{"compound": "Sc2NiP", "space_group": "P21/m", "method": "r²SCAN", "volume [Å³/atom]": 17}
{"compound": "C₁₆H₁₉NO", "space_group": "#2", "method": "r²SCAN+rVV10", "nearest neighbours (H–N) [Å]": 1.02, "nearest neighbours (C–H) [Å]": 1.08, "nearest neighbours (C–O) [Å]": 1.24, "nearest neighbours (C–C) [Å]": 1.35}
{"compound": "InSb(P₂O₇)₂", "space_group": "#33", "method": "r²SCAN", "electron mass (along b) [m_e]": 1.0, "electron mass (along c) [m_e]": 1.1, "electron mass (along a) [m_e]": 1.1}
{"compound": "BaMn(SO₄)₂", "space_group": "#150", "method": "r²SCAN+U", "shear modulus [GPa]": 25.8, "Young's modulus [GPa]": 60.9, "Poisson ratio": 0.18, "density [g/cm³]": 3.69, "hydrostatic bulk modulus [GPa]": 28.1, "universal anisotropy index": 1.1}
{"compound": "Cs₂PdF₄", "space_group": "#123", "method": "r²SCAN", "nearest neighbours (Pd–F) [Å]": 1.97, "nearest neighbours (Cs–F) [Å]": 3.08}
{"compound": "SrWO4", "space_group": "P21/c", "method": "r²SCAN", "elastic constant (C11) [GPa]": 103, "elastic constant (C12) [GPa]": 18.6, "elastic constant (C13) [GPa]": 26.6, "elastic constant (C22) [GPa]": 112, "elastic constant (C23) [GPa]": 39.2, "elastic constant (C33) [GPa]": 109}
{"compound": "V₂WIr₅", "space_group": "#55", "method": "r²SCAN", "states at the Fermi level [per eV per atom]": 0.58}
{"compound": "K₂OsBr₆", "space_group": "#139", "method": "r²SCAN+rVV10", "mean electron effective mass [m_e]": 4.00}